DFT results

crystal	symmetry	case	theory	remark	result
Ta3NbO10	Pm	-2.4% biaxial strain in the (001) plane	PET-OMAD-S (machine-learned potential)	-	E_strain 11.64 meV/atom; direction-averaged in-plane stress σip (positive for tension) -4.554 GPa
BiTeCl (bismuth tellurochloride)	P63mc, hexagonal	+4.5% biaxial strain in the (0001) plane	PET-OMat-S+D3(BJ) (machine-learned potential)	-	E_strain 19.76 meV/atom; direction-averaged in-plane stress σip (positive for tension) 1.922 GPa
ordered Ba0.5Sr0.5ZrO3	Amm2, orthorhombic	-0.75% uniaxial strain along [010]	rigid-ion Morse (force field)	doubtful	E_strain 0.589 meV/atom; σ_uniaxial (tensile > 0) -1.728 GPa
Cd6S3SeTe2	P3m1, trigonal	+1.5% uniaxial strain along [11-20], other dimensions held	Stillinger-Weber (force field)	-	E_strain 1.650 meV/atom; σ_uniaxial (tensile > 0) 1.264 GPa
Sn4S5Se3	P3m1	-1% biaxial strain in the (0001) plane	PBE+D3(BJ)	-	E_strain 2.137 meV/atom; direction-averaged in-plane stress σip (positive for tension) -1.426 GPa
ordered Mg0.2Cd0.8O	Cm, monoclinic	+2% uniaxial strain along [010]	r²SCAN	-	E_strain 1.057 meV/atom; σ_uniaxial (tensile > 0) 1.081 GPa
WMoO6	Amm2	+2.4% shear strain between [100] and [010]	PET-OMAD-S (machine-learned potential)	-	E_strain 1.517 meV/atom; shear stress τ 1.427 GPa
Hg5Se4Te	I-4m2	+2% uniaxial strain along [001]	MACE-MPA-0 (machine-learned potential)	-	E_strain 0.780 meV/atom; σ_uniaxial (tensile > 0) 0.402 GPa
cubic Heusler GaMn3	-	+0.5% biaxial strain in the (001) plane	SevenNet-l3i5 (machine-learned potential)	not the ground state	E_strain 0.132 meV/atom; direction-averaged in-plane stress σip (positive for tension) 0.353 GPa
ordered Mg0.5Zn0.5O	Cmmm, orthorhombic	+0.8% biaxial strain in the (001) plane	r²SCAN	-	E_strain 0.689 meV/atom; direction-averaged in-plane stress σip (positive for tension) 1.132 GPa
SnGeSiSe6	P2	+0.8% biaxial strain in the (100) plane	MACE-MPA-0 (machine-learned potential)	-	E_strain 0.589 meV/atom; direction-averaged in-plane stress σip (positive for tension) 0.305 GPa
ordered Ta1.5Nb0.5VN3	P321, trigonal	+1.6% biaxial strain in the (0001) plane, other dimensions held	PET-OMat-S (machine-learned potential)	-	E_strain 11.97 meV/atom; direction-averaged in-plane stress σip (positive for tension) 10.43 GPa
Pd3Ni5Si8	Pm	+3% biaxial strain in the (010) plane, other dimensions held	MACE-MPA-0 (machine-learned potential)	-	E_strain 24.16 meV/atom; direction-averaged in-plane stress σip (positive for tension) 9.075 GPa
ordered Sn0.5Si0.5O2	Cmmm, orthorhombic	-1% biaxial strain in the (001) plane	LDA	-	E_strain 2.738 meV/atom; direction-averaged in-plane stress σip (positive for tension) -4.644 GPa
Mg3Sb2 (magnesium antimonide)	P-3m1, trigonal	-0.5% biaxial strain in the (11-20) plane	MS2	-	E_strain 0.322 meV/atom; direction-averaged in-plane stress σip (positive for tension) -0.390 GPa
ZrPtS4	P2/m	+1.5% biaxial strain in the (100) plane, other dimensions held	PET-OMAD-S+D3(BJ) (machine-learned potential)	-	E_strain 4.323 meV/atom; direction-averaged in-plane stress σip (positive for tension) 2.373 GPa
ordered LiTa0.5Nb0.5O3	R3, rhombohedral	-1.5% biaxial strain in the (11-20) plane	PET-OMat-S (machine-learned potential)	-	E_strain 4.047 meV/atom; direction-averaged in-plane stress σip (positive for tension) -4.038 GPa
Al9Sr5	R-3m, rhombohedral	+1% biaxial strain in the (0001) plane	PET-OMAD-S (machine-learned potential)	-	E_strain 1.362 meV/atom; direction-averaged in-plane stress σip (positive for tension) 0.933 GPa
TaTe4 (tantalum tetratelluride)	P4/mcc, tetragonal	-2.4% biaxial strain in the (001) plane	PET-MAD-S 1.6 (machine-learned potential)	-	E_strain 9.356 meV/atom; direction-averaged in-plane stress σip (positive for tension) -2.189 GPa
ordered Cd0.75Zn0.25Te0.5Se0.5	Amm2, orthorhombic	-1.2% uniaxial strain along [001]	Stillinger-Weber (force field)	-	E_strain 0.704 meV/atom; σ_uniaxial (tensile > 0) -0.631 GPa
ordered ScGa0.5Al0.5O3	Cm, monoclinic	-1% uniaxial strain along [010]	r²SCAN	-	E_strain 1.041 meV/atom; σ_uniaxial (tensile > 0) -3.054 GPa
SnPbSTe	Pmm2, orthorhombic	+3% biaxial strain in the (001) plane, other dimensions held	MACE-MPA-0 (machine-learned potential)	-	E_strain 13.84 meV/atom; direction-averaged in-plane stress σip (positive for tension) 2.178 GPa
BiNb	I41md, tetragonal	-1.6% biaxial strain in the (001) plane	PET-MAD-S 1.6 (machine-learned potential)	-	E_strain 8.588 meV/atom; direction-averaged in-plane stress σip (positive for tension) -3.674 GPa
Cd5HgS6	Cm	+1% biaxial strain in the (001) plane	PET-OMat-S+D3(BJ) (machine-learned potential)	-	E_strain 1.470 meV/atom; direction-averaged in-plane stress σip (positive for tension) 0.929 GPa